We ran HSE on Nb substituting for Al (Nb_Al) in zinc-blende aluminium antimonide and found that its distance from the Nb atom to its nearest neighbour, Sb (charge +1) is 2.72 Å, its displacement of the Nb atom from the lattice site (charge +1) is 0.13 Å, its distance from the Nb atom to its nearest neighbour, Sb (charge 0) is 2.73 Å, its displacement of the Nb atom from the lattice site (charge 0) is 0.09 Å, its distance from the Nb atom to its nearest neighbour, Al (charge -1) is 2.85 Å and its displacement of the Nb atom from the lattice site (charge -1) is 2.49 Å.